Simulation summary

Task: estimate the DFT (PBEsol) result for Al substituting for Ge in Sr3Ga3Ge2TaO14 [P321] (1 in 4).
Answer: substitution energy -0.4 eV